First-principles data

Q: What does r2SCAN+D4 give for BiMgO3 [#148]?
A: The calculated electronic band gap is 1.22 eV.

Q: What does DFT-r2SCAN give for LaPt2Y [#38] (+1.6% (001) biaxial strain)?
A: The calculated electronic band gap is 0.00 eV.